Computed values

| crystal | space group | functional | remark | total magnetic moment per atom [Bohr magnetons per atom] |
|---|---|---|---|---|
| La2NiInO6 | P-1 | r2SCAN+U | - | 0.1 |
| Th2PaO6 | P-3m1 | DFT-HSE06 | - | 0.1 |
| ScNiB<sub>2</sub> (scandium nickel boride) | #62 | DFT-PBE | - | 0.0 |
| barium copper tin sulfide | #152 | DFT-HSE06 | - | 0.0 |
| LaCoBr (lanthanum cobalt bromide) | #164 | DFT-r2SCAN | the magnetic order is undecided | 0.4 |
| LiYTe<sub>2</sub> (lithium yttrium telluride) | #227 | DFT-r2SCAN | - | 0.0 |
| SrLuInBr<sub>6</sub> (strontium lutetium indium bromide) | #149 | DFT-PBE | - | 0.0 |
| cesium cadmium tribromide | #221 | DFT-PBE | - | 0.0 |
| CsCaCl3 | I4/mcm | r2SCAN0 | - | 0.0 |
| Ca<sub>3</sub>La<sub>2</sub>O<sub>6</sub> (calcium lanthanum oxide) | #12 | DFT-r2SCAN | - | 0.0 |
| Ti2WC3 | P-3m1 | DFT-PBE | - | 0.0 |
| AlSiCN | Pmc21 | DFT-r2SCAN | - | 0.0 |
| CuZnGa4S8 | P1 | DFT-PBEsol | the magnetic order is undecided | 0.0 |
| Cs<sub>6</sub>PtTe<sub>2</sub> (cesium platinum telluride) | #71 | DFT-PBE | - | 0.0 |
| K3Bi5O12 | I4mm | DFT-r2SCAN | - | 0.0 |
| Rb<sub>3</sub>Lu<sub>2</sub>InO<sub>6</sub> (rubidium lutetium indium oxide) | #12 | DFT-HSE06 | - | 0.0 |